Q: What does DFT-LDA give for anion-doped polar o-ZrO2 with 3.12% of the anion sites occupied by N and 1.56% of the O sites vacant as charge compensation ((111) film at +2% biaxial strain, Zr32O61N2 cell, lowest unconstrained path found for polarization reversal in 32 formula units) (remark: not checked against measurements; its saddle is one of uniform reversal)?
A: The switching barrier Eb is 14.3 meV per formula unit.

Task: estimate the DFT-LDA result for ZrO2 (polar orthorhombic Pca2₁) doped with Sr on 6.25% of the cation sublattice and charge-balanced by vacancies on 3.12% of O sites (film orientation (001), 0% biaxial strain, single quasi-random Zr30Sr2O62 supercell, lowest unconstrained path located for switching 32 formula units) (remark: not checked against measurements).
Answer: switching barrier Eb 24.5 meV per formula unit